r2SCAN meta-GGA run on amorphous In-Ga-Zn-O (In:Ga:Zn = 2:3:1), O atom (neighbours Ga at 1.85 Å (which has 4 O), Zn at 2.05 Å (5 O), In at 2.24 Å (6 O); 3.04 Å from the defect) at an O vacancy (charge +1; the missing O was bonded to 1 In and 2 Ga; nearest metals Ga at 1.7 Å, In at 2.1 Å, Ga at 2.3 Å, Ga at 3.2 Å and Ga at 3.7 Å) (remark: not checked against measurements; a learned potential made the glass; this form is never the stable one in HSE06) finished: isotropic hyperfine interaction constant of the ¹⁷O nucleus = -54.0 MHz, principal value of A(¹⁷O) with the smallest magnitude = -45.2 MHz, intermediate-magnitude ¹⁷O A-tensor principal component = -45.4 MHz, largest-magnitude principal value of the ¹⁷O hyperfine tensor = -71.4 MHz